DFT results

Formula & System & Theory & Remark & Franck–Condon (vertical) transition level from charge 0 to -1, above E$_v$ of a-La$_2$O$_3$ [eV] & Structural relaxation energy after vertical charging, q = 0 to q = -1 [eV] & Franck–Condon (vertical) transition level from charge -1 to 0, above E$_v$ of a-La$_2$O$_3$ [eV] & Structural relaxation energy after vertical charging, q = -1 to q = 0 [eV] & Configuration-coordinate difference ΔQ between the 0 and -1 charge states [amu^½ Å] \\
\hline
V_O near the a-La$_2$O$_3$/a-SiO$_2$ interface & a-La$_2$O$_3$ side, 4.0 Å from interface 2, site with 4 La nearest neighbors & HSE06 & one site in one model; the glass itself may hold the carrier; this method missed its lab check & 4.96 & 0.63 & 3.64 & 0.70 & 4.1 \\